Cu2ZnSiTe2S2 (Fmm2) | r2SCAN meta-GGA | hole eff. mass (a direction): 0.21 m₀ | b-axis hole effective mass: 1.4 m₀ | hole effective mass along the c axis: 3.1 m₀